First-principles data

crystal, symmetry, system, theory, remark, result
triclinic K2Bi2O5, "P1, no. 1", -, DFT (PBEsol), -, Θ_D (elastic) 202.4 K
orthorhombic V2Al, "Cmcm, no. 63", under biaxial strain of +2% in the (010) plane, r2SCAN meta-GGA, -, softest optical mode frequency at q = 0 (negative if unstable) 143.5 cm^-1
half-Heusler YNiBi, -, 2 GPa, GW (G0W0@PBE), -, calculated direct band gap 1.271 eV
CsNCO, R3m, -, DFT (PBEsol), -, bulk modulus B_0 14 GPa
tetragonal Mg4NiGa, "I422, no. 97", -, PET-OMat-S (machine-learned potential), -, softest optical mode frequency at q = 0 (negative if unstable) 119.8 cm^-1
orthorhombic TaWV2S8, "Pmm2, no. 25", "(010)-plane biaxial strain: +2.4%, cell clamped out of plane", rVV10, without LO-TO splitting, maximum zone-center phonon frequency (no LO-TO splitting) 381 cm^-1
tetragonal V6TaMo, "P4/mmm, no. 123", -, DFT (PBEsol), -, softest optical mode frequency at q = 0 (negative if unstable) 113.4 cm^-1
cubic TaNiSi, "F-43m, no. 216", -, AM05, -, mean density of states in a window of roughly ±0.2 eV centred on E_F 0.741 states/eV per atom; ⟨v_F⟩ 3.835 10⁵ m/s